PBEsol predicts that orthorhombic Ca2Eu2As2O in Cmm2 (2/2 superlattice) has a computed band-gap energy of 0.00 eV.
HSE06 predicts that YLuLa6O2 in P4/mmm (1 + 1 superlattice) has a computed band-gap energy of 0.00 eV.
optB86b-vdW predicts that Nb5V5Cr2 in Pmmm (1 + 1 superlattice) has a computed band-gap energy of 0.00 eV.
HSE06 predicts that AuRhS2 in P2/c has a computed band-gap energy of 1.02 eV.
HSE06 predicts that triclinic Li2AgAuP4 in P1 (1/1 superlattice) has a computed band-gap energy of 0.67 eV.
SOGGA gives tetragonal MgCdS2 in I-42d a computed band-gap energy of 2.13 eV.
r2SCAN predicts that SrCo2Ga in Pmmn has a computed band-gap energy of 0.00 eV.
vdW-DF-C09 predicts that orthorhombic La2Pd2Ga4SiGe in Pmm2 (1/1 superlattice) has a computed band-gap energy of 0.00 eV.
BEEF-vdW predicts that Ga2Se2Te in I41md has a computed band-gap energy of 1.81 eV.
r²SCAN+rVV10 gives orthorhombic CuC2N3 in Cmcm a computed band-gap energy of 2.72 eV.
HSEsol predicts that tetragonal Rb2LaReN4 in I-4 has a computed band-gap energy of 2.83 eV.
PBEsol+D3(BJ) predicts that hexagonal BaHgGe in P63/mmc has a computed band-gap energy of 0.00 eV.
SCAN+rVV10 gives Mo2CoNi in I4/mmm a computed band-gap energy of 0.00 eV.
r2SCAN gives tetragonal Sb in I41/amd a computed band-gap energy of 0.00 eV. When Sb (amorphous) is measured, the band gap is 0.1 eV.
PBEsol gives orthorhombic TaTiCo2 in Pmmm (3/3 superlattice) (remark: doubtful) a computed band-gap energy of 0.00 eV.
GLLB-SC predicts that triclinic Zn2SiGeP2Sb2 in P1 (1/1 superlattice) has a computed band-gap energy of 1.06 eV.